DFT results

MVS run on Ti3RhCo2 [P4/mmm] finished: electronic density of states near the Fermi level (within about 0.2 eV) = 0.899 states/eV per atom, DOS spin polarization near EF = 35.10 %, largest single-site spin moment (m_max) = 1.358 Bohr magnetons
optB88-vdW run on Ge2S3Te [No. 6] finished: electronic density of states near the Fermi level (within about 0.2 eV) = 0.308 states/eV per atom
r2SCAN+rVV10 run on YZrBi [P4/nmm] finished: electronic density of states near the Fermi level (within about 0.2 eV) = 0.801 states/eV per atom
r2SCAN+rVV10 run on silicon telluride (Si2Te3) [No. 166], on the lattice of Ge2Te3 finished: electronic density of states near the Fermi level (within about 0.2 eV) = 0.431 states/eV per atom